Computed values

At the DFT (PBEsol) level, Al₂CuIrRu₂ (P4/mmm, No. 123) shows an atomic volume of 13 A^3/atom.
According to DFT (PBEsol), the (110) surface of YAu8Al2 (C2/m) (8.1 Å film) has a theoretical energy band gap of 0.0 eV.
According to PET-OMat-S (machine-learned potential), Fe5Si (Cmmm) has a compression modulus of 154 GPa.
At the DFT (PBEsol) level, the (110) facet of Sn₂Pb₂SSe₃ (P4mm, No. 99) (11.9 Å thick layer) shows a theoretical lowest direct band-gap energy E_dir of 0.577 eV.